DFT results

When a substitutional C impurity at the O site neighboring a H interstitial in ordered Hf<sub>0.5</sub>Zr<sub>0.5</sub>O<sub>2</sub> in Pc, No. 7 (at an O site coordinated by 2 Hf and 1 Zr (mean distance 2.11 Å), magnetic moment 1 μB in charge state 0 and 0 μB in charge state -1, metastable configuration in charge state -1) is calculated with DD-r²SCAN (remark: one charge is never the lowest (negative U); the host also self-traps holes; such barriers missed their lab check, and real ones can be far lower), the Marcus activation energy for hole capture by the defect in charge state -1 is 0.94 eV.